{"compound": "MoVTi2C4", "space_group": "No. 194", "method": "linear response in r2SCAN", "electron-phonon coupling λ": 0.41}
{"compound": "AuBa2O4", "space_group": "No. 139", "method": "linear response in PBEsol", "electron-phonon coupling λ": 0.43}
{"compound": "TiNb6MoC8", "space_group": "Fm-3m", "system": "spin-orbit: if heavy", "method": "linear response in r2SCAN", "electron-phonon coupling λ": 0.85}
{"compound": "PdNb5Li2", "space_group": "No. 129", "method": "linear response in PBEsol", "electron-phonon coupling λ": 0.88}
{"compound": "Al3S4", "space_group": "No. 227", "system": "spin-orbit: if heavy", "method": "linear response in r2SCAN", "electron-phonon coupling λ": 0.41}
{"compound": "Mg4In", "space_group": "I4/m", "method": "linear response in r2SCAN", "electron-phonon coupling λ": 0.36}
{"compound": "Ti4N3", "space_group": "No. 65", "method": "linear response in r2SCAN", "electron-phonon coupling λ": 0.46}
{"compound": "LiRu2Si", "space_group": "Fm-3m", "system": "spin-orbit: if heavy", "method": "linear response in r2SCAN", "electron-phonon coupling λ": 0.77}